Simulation summary

PBEsol predicts that Cu₂SnTe₃ (Imm2) has a lowest zone-centre optic mode frequency (negative when imaginary) of 45.41 cm-1.
HSE06 predicts that Ag₃TiF₇ (Cm) (using the Ag₃HfF₇ cell parameters) has a calculated E_g^dir of 4.097 eV.